First-principles data

## Ca<sub>3</sub>SnSe<sub>4</sub>(01-18) surface in R-3m
band alignment in G0W0 (on r2SCAN's bands) results
E<sub>vac</sub> − E<sub>VBM</sub> at the G0W0 level: 4.94 eV
EA (G0W0): 2.45 eV

## MgZn<sub>2</sub>Te<sub>3</sub>(010) surface in Cc
band alignment in G0W0 (on r2SCAN's bands) results
E<sub>vac</sub> − E<sub>VBM</sub> at the G0W0 level: 6.53 eV
depth of the G0W0 conduction band minimum below the vacuum level at the most stable surface: 3.53 eV

## La<sub>2</sub>Bi<sub>4</sub>O<sub>9</sub>(100) surface in C2
band alignment in G0W0 (on r2SCAN's bands) results
remark: the crystal distorts in a learned potential
E<sub>vac</sub> − E<sub>VBM</sub> at the G0W0 level: 4.99 eV
EA (G0W0): 2.33 eV
G0W0 driving force for photocatalytic hydrogen evolution at pH 7: 1.70 eV
G0W0 driving force for oxygen evolution at pH 7: -0.27 eV
lower of the G0W0 driving forces for HER and OER on the most stable facet at pH 7: -0.27 eV

## Cd<sub>5</sub>OS<sub>4</sub>(120) surface in I-4
band alignment in G0W0 (on r2SCAN's bands) results
E<sub>vac</sub> − E<sub>VBM</sub> at the G0W0 level: 7.07 eV
EA (G0W0): 5.20 eV